When tetragonal BaCuF4 (space group I4/mcm, No. 140) is calculated with DFT-HSE06, the calculated minimum direct band gap is 5.53 eV.
When cubic Ba4SrB3N6 (space group Im-3m, No. 229) is calculated with DFT-r2SCAN, the σ_abs/V for a small spherical nanoparticle in water at λ = 400–700 nm is 3.2 μm²/μm³ and the σ_abs/V for a small spherical nanoparticle in water at λ = 700–1350 nm is 14 μm²/μm³.
When orthorhombic Cs2LiTlBr5 (space group Cmc21, No. 36) is calculated with r2SCAN+rVV10, the volume is 36.2 Å³/atom.
When Sr2Cu6As3 (space group P-62m) is calculated with DFT-r2SCAN, the unscreened free-electron (Drude) plasma energy is 2.57 eV, the lowest principal unscreened plasma frequency is 0.97 eV, the energy of the lowest plasmon mode is 14.07 eV, the total solar absorptance of an opaque surface is 57 %, the visible light transmission (VLT) through a 10 nm film is 35 % and the hyperbolic bandwidth is 0.46 eV.
When orthorhombic La2Pd8As (space group Amm2, No. 38) is calculated with DFT-r2SCAN, the product of resistivity and electron mean free path along the least favourable axis is 42.1 ×10⁻¹⁶ Ω m².
We ran DFT-r2SCAN on tetragonal BaAg2Ge2 (space group I4/mmm, No. 139) and found that its Ge 4p orbital occupancy per atom is 3.4 and its occupied Ge 4p band center relative to the Fermi level is -2.41 eV.
We ran DFT-r2SCAN on orthorhombic La2Ni2Zn (space group Immm, No. 71) and found that its Drude plasma energy ħΩ_p is 3.40 eV, its RMS Fermi velocity is 3.37 ×10⁵ m/s, its interconnect figure of merit ρλ is 16.1 ×10⁻¹⁶ Ω m², its minimum plasma energy ħω_p is 2.66 eV, its ωp,max is 3.98 eV and its resistivity–mean free path product along the best axis is 12.7 ×10⁻¹⁶ Ω m².
When tetragonal YAgIn3 (space group I4mm, No. 107) is calculated with DFT-r2SCAN (remark: metallic, and in good metals electrons carry most of the heat), the bulk/shear modulus ratio is 2.46, the longitudinal sound velocity is 3.80 km/s, the vt is 1.95 km/s, the average acoustic velocity is 2.19 km/s, the T_Debye is 225 K and the κ_min is 0.51 W/mK.